Calculated properties

* amorphous Nb2O5, one Kr atom, at one cell's lowest site, centred 2.71 Å from the nearest atom of the undisturbed glass, closest contact Kr to O 2.90 Å: r2SCAN on r2SCAN+rVV10 geometries (remark: not checked against measurements; a learned potential made the glass) E<sub>sol</sub> (vs. free gas, < 0 if bound) 0.67 eV
* V<sub>2</sub>AlC [P6<sub>3</sub>/mmc, No. 194], osmium on the aluminum site: optB86b-vdW on r2SCAN geometries (remark: not checked against measurements) Os impurity formation energy, referenced to bulk Os and bulk Al 0.79 eV
* RuSi [Pm-3m, No. 221], beryllium on the silicon site, rich limits set by the pure elements or spontaneous vacancies, ignoring other compounds: optB86b-vdW on r2SCAN geometries (remark: not checked against measurements; may not be converged with the cell's size) solution energy of Be under Ru-rich conditions, relative to bulk Be -0.96 eV, solution energy of Be under Si-rich conditions, relative to bulk Be -0.36 eV
* Co interstitial in a-Nb<sub>2</sub>O<sub>5</sub>, charge +2, Fermi level at mid-gap, mean over cells' lowest sites: r2SCAN+rVV10 on r2SCAN geometries (remark: not checked against measurements; a learned potential made the glass) dissolution energy relative to bulk Co -1.90 eV, formation energy with μ_Co set to the energy of an isolated Co atom -6.80 eV
* Mo<sub>2</sub>N [I4<sub>1</sub>/amd, No. 141], potassium on the molybdenum site: RPBE on r2SCAN geometries (remark: not checked against measurements; the host's order may not be its lowest; the perfect host can distort, which makes this less sure) K impurity formation energy, referenced to bulk K and bulk Mo 3.15 eV
* interstitial Ni in PSG, P/Si = 0.125, charge +2, Fermi level at mid-gap, mean over cells' lowest sites: r2SCAN+rVV10 on r2SCAN geometries (remark: not checked against measurements; the glass is a bond-switching model) dissolution energy relative to bulk Ni 3.25 eV, formation energy with μ_Ni set to the energy of an isolated Ni atom -1.59 eV
* an extra Mo atom in amorphous TiSi2O6, charge +2, Fermi level at mid-gap, mean over cells' lowest sites: r2SCAN+rVV10 on r2SCAN geometries (remark: not checked against measurements; a learned potential made the glass) dissolution energy relative to bulk Mo 0.80 eV, formation energy with μ_Mo set to the energy of an isolated Mo atom -5.19 eV
* interstitial W in 42% H a-SiC:H, charge +3, Fermi level at mid-gap, mean over cells' lowest sites: DD-PBE0 on r2SCAN geometries (remark: not checked against measurements; the glass is a bond-switching model; charge or spin leaves the guest in some cells) formation energy with μ_W set to the energy of an isolated W atom 0.55 eV
* an extra Be atom in amorphous TaC, relaxed from the largest voids, mean over sites: RPBE on r2SCAN geometries (remark: not checked against measurements; a learned potential made the glass; the glass settled further at some sites) dissolution energy relative to bulk Be -0.49 eV
* ZrB<sub>2</sub> [P6/mmm, No. 191], one C atom captured by the Zr monovacancy, C next to 3 B, host B displaced off the lattice sites, including the vacancy's formation, C taken from diamond, removed Zr referred to the pure element: RPBE on rescaled r2SCAN geometries (remark: not checked against measurements) solution energy without ZPE correction 8.19 eV
* amorphous Hf2Si2O5N2, one triplet O2 molecule, at one cell's lowest site, centred 2.63 Å from the nearest atom of the undisturbed glass, closest contact O to O 2.66 Å: rev-vdW-DF2 on r2SCAN+rVV10 geometries (remark: not checked against measurements; a learned potential made the glass; the search can miss sites where the gas takes an electron or reacts) E<sub>sol</sub> (vs. free gas, < 0 if bound) 0.06 eV
* Re interstitial in a-Ru<sub>72</sub>B<sub>28</sub>, relaxed from the largest voids, mean over sites: PBEsol on r2SCAN geometries (remark: not checked against measurements; a learned potential made the glass) dissolution energy relative to bulk Re 0.95 eV, saddle-point energy of the lowest-barrier hop relative to bulk Re 2.84 eV
* La interstitial in a-CaMgSi<sub>2</sub>O<sub>6</sub>, charge +2, Fermi level at mid-gap, mean over cells' lowest sites: DFT (r2SCAN) (remark: not checked against measurements; a learned potential made the glass; charge or spin leaves the guest in some cells) dissolution energy relative to bulk La -2.84 eV, formation energy with μ_La set to the energy of an isolated La atom -6.77 eV
* NbC [Fm-3m, No. 225], calcium on the niobium site: optB86b-vdW on r2SCAN geometries (remark: not checked against measurements) Ca impurity formation energy, referenced to bulk Ca and bulk Nb 1.98 eV
* Rh interstitial in a-ZrO<sub>2</sub>, charge +1, Fermi level at mid-gap, mean over cells' lowest sites: DFT (r2SCAN) (remark: not checked against measurements; a learned potential made the glass) dissolution energy relative to bulk Rh 1.50 eV, formation energy with μ_Rh set to the energy of an isolated Rh atom -3.91 eV
* an extra Ir atom in amorphous SiBCN with 8% H, charge -1, Fermi level at mid-gap, mean over cells' lowest sites: HSE06 on r2SCAN geometries (remark: not checked against measurements; the glass is a bond-switching model; the guest binds to a flaw of the glass in some cells; the glass settled further in some cells) formation energy with μ_Ir set to the energy of an isolated Ir atom -6.80 eV
* Au [Fm-3m, No. 225], substitutional silicon impurity: PBEsol on r2SCAN geometries (remark: not checked against measurements) dissolution energy of Si, referenced to bulk Si 0.28 eV
* NbAl3 [I4/mmm], He trapped at a vacancy of Al, the lowest of the inequivalent Al sites, He next to 4 Nb and 8 Al, including the vacancy's formation, He taken from He gas, removed Al referred to the pure element: DFT (r2SCAN) (remark: not checked against measurements) solution energy without ZPE correction 3.93 eV, solution energy E<sub>sol</sub> including zero-point energy 4.00 eV
* TiN [Fm-3m, No. 225], cadmium on the titanium site: RPBE on r2SCAN geometries (remark: not checked against measurements) Cd impurity formation energy, referenced to bulk Cd and bulk Ti 5.97 eV
* K interstitial in a-HfAl<sub>2</sub>O<sub>5</sub>, charge +1, Fermi level at mid-gap, mean over cells' lowest sites: DD-PBE0 on r2SCAN geometries (remark: not checked against measurements; a learned potential made the glass; the glass settled further in some cells) formation energy with μ_K set to the energy of an isolated K atom -2.25 eV
* CoSi [P2<sub>1</sub>3, No. 198], one I atom captured by the Co monovacancy, I next to 6 Co and 7 Si, one Si atom moved from its own site to a site of Co, including the vacancy's formation, I taken from HI with release of H2, removed Co referred to the pure element: RPBE on rescaled r2SCAN geometries (remark: not checked against measurements) solution energy without ZPE correction 9.28 eV, solution energy with zero-point vibrational energy (ZPVE) evaluated at the r2SCAN level 9.31 eV
* CoSi<sub>2</sub> [Fm-3m, No. 225], chromium on the silicon site, rich limits set by the pure elements or spontaneous vacancies, ignoring other compounds: PBEsol on r2SCAN geometries (remark: not checked against measurements) solution energy of Cr under Co-rich conditions, relative to bulk Cr 0.00 eV, solution energy of Cr under Si-rich conditions, relative to bulk Cr 0.87 eV
* amorphous MgSiO3, one Ar atom, at one cell's lowest site, centred 2.47 Å from the nearest atom of the undisturbed glass, closest contact Ar to O 2.74 Å: PBE0-D3(BJ) on r2SCAN+rVV10 geometries (remark: not checked against measurements; a learned potential made the glass; bonds of the glass change) E<sub>sol</sub> (vs. free gas, < 0 if bound) 0.42 eV
* HfC [Fm-3m, No. 225], palladium interstitial: RPBE on r2SCAN geometries (remark: not checked against measurements; it pushes an atom of C off its site) dissolution energy of Pd, referenced to bulk Pd 6.71 eV